First-principles data

Crystal, Case, Method, Remark, Mean energy of the minority-spin Ga s level in the conduction band (above the valence band edge) [eV], Bottom of the minority-spin Ga s level in the conduction band (above the valence band edge) [eV], Top of the minority-spin Ga s level in the conduction band (above the valence band edge) [eV], Filling of the minority-spin Ga s level in the conduction band [%], Share on Ga of the minority-spin Ga s level in the conduction band [%]
cubic ZnS (F-43m) with Ga/(Ga+Zn) = 6.25% (1.6×10²¹ cm⁻³), "neutral dopants on a regular lattice, r2SCAN cell of the dopant-free crystal, SOC off", LAK on r2SCAN geometries, not checked against measurements, 3.52, 3.29, 3.59, 0.0, 41